Calculated properties

With RPBE//rev-vdW-DF2, we obtain for the reaction SiCl4* → SiCl3* + Cl* on W(110) (remark: not checked against measurements) a reaction energy at infinite separation of the adsorbed species of -2.48 eV. With optB88-vdW//rev-vdW-DF2, we obtain for the reaction cyclo[CH2CH2CHCHCH]* → CpH* + H* on Ru/Si-terminated CsCl-type RuSi(110) (remark: not checked against measurements) a reaction energy at infinite separation of the adsorbed species of 0.08 eV. With rev-vdW-DF2 on r²SCAN+rVV10 geometries, we obtain for the reaction Hf-O + H2O → Hf-OH + H-O of one molecule with one Hf-O bond in HfAl2O5 in the amorphous state (a single bond of length 2.07 Å selected for low TS energy, target Hf bound to 7 O, departing O bound to 2 Al plus 1 Hf at 103° and 104° from the bond) (remark: the same calculation in r2SCAN+rVV10 missed its lab check on reaction energies; a learned potential made the glass; other bonds change too; the search is unsure in glasses with a metal; the attacked bond doesn't fully break; includes a lasting rearrangement of the glass) a ΔrE relative to the infinitely separated molecule and glass, negative if exoergic of -0.41 eV. Calculations on HCN* → CH* + N* on Ru(0001) precovered with 7.9 F/nm² (in-plane cell area 1.02 nm²) with optB88-vdW//rev-vdW-DF2 (remark: not checked against measurements) yield a reaction energy at infinite separation of the adsorbed species of -1.24 eV.